Simulation summary

Crystal  Symmetry  Case  Method  Remark  Calculated energy gap E<sub>g</sub> of the pristine crystal (no fault) [eV]
hexagonal silicon carbide  P6<sub>3</sub>mc  (0001) double Shockley stacking fault (6,2), 4H polytype, Zhdanov notation read towards the Si face, 2% biaxial compressive strain in the plane, fault repeat distance 51 Å  TASK on r2SCAN geometries  not checked against measurements  2.781